Computed values

1. Sn3Bi2 (No. 164): DFT (PBEsol) (remark: doubtful) density of states within about 0.2 eV of the Fermi energy 0.438 states/eV per atom
2. Pt3IrAl4 (No. 146): r2SCAN meta-GGA density of states within about 0.2 eV of the Fermi energy 0.431 states/eV per atom
3. Fe3Co2 (No. 12), +2% biaxial strain in the (010) plane: DFT (PBE) density of states within about 0.2 eV of the Fermi energy 0.650 states/eV per atom, electron spin polarization in an energy window around EF -54.65 %, highest spin magnetic moment among all atomic sites 2.642 μB, half-trace of the in-plane stress tensor (compression negative) 5.080 GPa
4. MgCdCu2O4 (Pm): DFT (PBE) (remark: doubtful: the cell may not be fully relaxed) density of states within about 0.2 eV of the Fermi energy 0.582 states/eV per atom, electron spin polarization in an energy window around EF -29.46 %, highest spin magnetic moment among all atomic sites 0.550 μB
5. Hf3P2S3 (P-62m), -4.5% biaxial strain in the (0001) plane, other dimensions held: DFT (PBEsol) density of states within about 0.2 eV of the Fermi energy 0.183 states/eV per atom
6. SnZrWS6 (No. 156): DFT-LDA density of states within about 0.2 eV of the Fermi energy 0.207 states/eV per atom
7. HfZr (No. 65), at 4.5 GPa: r²SCAN+rVV10 density of states within about 0.2 eV of the Fermi energy 1.426 states/eV per atom, Fermi velocity averaged over the Fermi surface 3.890 10⁵ m/s
8. RuCoNiSi6 (No. 156): revPBE density of states within about 0.2 eV of the Fermi energy 0.326 states/eV per atom
9. Zr3Cu4Ge2 (No. 189), +2% uniaxial strain along [1-100]: PW91 density of states within about 0.2 eV of the Fermi energy 0.386 states/eV per atom
10. AuInNF (No. 160): DFT (PBEsol) density of states within about 0.2 eV of the Fermi energy 0.343 states/eV per atom, Fermi velocity averaged over the Fermi surface 1.874 10⁵ m/s
11. GaAl (No. 166): DFT (PBE) density of states within about 0.2 eV of the Fermi energy 0.418 states/eV per atom, Fermi velocity averaged over the Fermi surface 13.65 10⁵ m/s, shear modulus (VRH average) 11.12 GPa, E_VRH 31.44 GPa, νH 0.414, polycrystalline longitudinal sound velocity 4.051 km/s
12. LiBi (No. 123): r2SCAN meta-GGA density of states within about 0.2 eV of the Fermi energy 0.308 states/eV per atom, Fermi velocity averaged over the Fermi surface 13.87 10⁵ m/s